First-principles data

Compound & Space group & System & Theory & Atomic volume [A^3/atom] \\
\hline
Al2Ga2InAs5 & I-4m2 & +3% uniaxial strain along [110] & hybrid DFT (HSE06) & 24.3 \\